Simulation summary

Within ωB97X-D3(BJ), gaseous Rh(Me-amd)(C2H4)2⁻ (doublet, anion of: (N,N'-dimethylacetamidinato)bis(ethylene)rhodium) is found to have a length of the shortest bond between central Rh and ligand N of 2.209 Å, a maximum centre-to-ligand Rh–N distance of 2.404 Å, a length of the shortest bond between central Rh and ligand C of 2.097 Å, a maximum centre-to-ligand Rh–C distance of 2.112 Å, a C2H4-Rh-C2H4 angle of 134 degrees and a smallest C2H4-Rh-N angle of 100 degrees.